First-principles data

compound, symmetry, system, method, energy of the first inflection in the nitrogen K-edge XANES in the full core-hole (FCH) approximation [eV], position of the first N K-edge XANES peak (full core hole) [eV], cross-section σ at the first nitrogen K-edge NEXAFS peak with a full 1s hole [Mb], "N K-edge XAS energy at maximum intensity, E_max (FCH) [eV]"
Sr₅Si₂N₆, C2/c, "element: N, hole: whole", "r2SCAN, with a whole hole", 397.1, 403.8, 1.672, 403.8